Task: estimate the DFT (LDA) result for HfPd2In in P4/mmm (+1.6% biaxial strain in the (001) plane).
Answer: average volume per atom 17.5 Å^3/atom

Task: estimate the DFT (r2SCAN) result for Cd3BeS2Te2 in Pm.
Answer: average volume per atom 26.9 Å^3/atom